rhombohedral Zn3HgS3Se (R3m) by r2SCAN -> mean electron effective mass 0.14 electron masses
IrGa2 (P-62m), (10-10) surface, 18.4 Å film by GAM -> work function 4.54 eV